Pt4Ge3Si3 (space group P-6m2) by GGA-PBE => V/N 17.3 Å3/atom
Ti2ZrBa3O9 (space group #25), pressure: 5 GPa by GGA-PBEsol => V/N 13.0 Å3/atom